compound	space group	system	method	result
trigonal barium manganese oxide Ba2MnO3	No. 164	under an applied pressure of 8 GPa	PBEsol+DMFT	largest long-lived d-shell local moment in the paramagnetic state 4.866 μB; largest instantaneous d-electron local moment 4.880 μB
monoclinic Cd2PbSSe2	No. 8	at the lattice parameters of HgCd2SSe2	SCAN	conduction-band effective mass 0.54 m_e
C14H4S12	P21	-	rev-vdW-DF2	computed minimum direct energy gap 1.236 eV
rhombohedral magnesium yttrium telluride MgY2Te4	No. 166	-	PET-MAD-S 1.6+D3(BJ) (machine-learned potential)	bulk modulus 28 GPa